crystal & system & theory & remark & C_Q (e²qQ/h) of ¹⁷O [MHz] \\
\hline
amorphous InGaZnO$_{4}$ cooled from the melt at 270 K/ps & O atom (bonded to 2 In and 1 Ga; 2.98 Å from the defect) at interstitial H (charge -1; as H on metal; nearest metals Zn at 1.6 Å, In at 1.8 Å, Zn at 3.0 Å, Ga at 3.2 Å and In at 3.3 Å) & HSE06 on r²SCAN geometries & such values missed their lab check; a learned potential made the glass; usually not the lowest form at this charge; includes a lasting rearrangement of the glass & 5.00 \\